First-principles data

Compound  Symmetry  System  Method  Average DOS within approximately ±0.2 eV of the Fermi level [states/eV per atom]  Spin polarization around the Fermi energy [%]  Largest single-site spin moment (m_max) [μB]
Ni3PdPt2Fe2  Pmm2  uniaxial strain ∥ [001]: -4.5%  vdW-DF-cx  0.870  -57.64  3.007